Simulation summary

When KTl<sub>3</sub>(CO<sub>3</sub>)<sub>4</sub> [R32] is calculated with DFT-r2SCAN, the mean Bader charge (K) is 0.89 e, the mean Bader charge (Tl) is 1.41 e, the mean Bader charge (C) is 2.34 e and the mean Bader charge (O) is -1.21 e.
We ran r2SCAN+rVV10 on La6P2NSe3 [C2/m] and found that its mean Bader charge (La) is 1.63 e, its mean Bader charge (P) is -1.85 e, its mean Bader charge (N) is -1.88 e and its mean Bader charge (Se) is -1.40 e.
We ran DFT-r2SCAN on Mg3Pd4In [I4/mmm] and found that its mean Bader charge (Mg) is 1.59 e, its mean Bader charge (Pd) is -1.30 e and its mean Bader charge (In) is 0.44 e.
When ScHf2Pt9 [P4/mmm] is calculated with DFT-r2SCAN, the mean Bader charge (Sc) is 1.73 e, the mean Bader charge (Hf) is 2.00 e and the mean Bader charge (Pt) is -0.64 e.
We ran DFT-r2SCAN on TiPdIn<sub>2</sub> [Cmcm] and found that its mean Bader charge (Ti) is 1.23 e, its mean Bader charge (Pd) is -1.16 e and its mean Bader charge (In) is -0.03 e.
We ran r2SCAN+U on trigonal Fe2CeBa3O8 [P-3m1, trigonal] and found that its mean Bader charge (Ba) is 1.58 e, its mean Bader charge (Ce) is 2.33 e, its mean Bader charge (Fe) is 1.75 e and its mean Bader charge (O) is -1.32 e.
We ran r2SCAN+U on triclinic NaCo(CO3)(SO4) [P1] and found that its mean Bader charge (Na) is 0.91 e, its mean Bader charge (Co) is 1.68 e, its mean Bader charge (C) is 2.38 e, its mean Bader charge (S) is 4.10 e and its mean Bader charge (O) is -1.30 e.
We ran DFT-r2SCAN on YFeCoGe<sub>2</sub> [I-4m2] and found that its mean Bader charge (Y) is 1.69 e, its mean Bader charge (Fe) is 0.23 e, its mean Bader charge (Co) is -0.15 e and its mean Bader charge (Ge) is -0.89 e.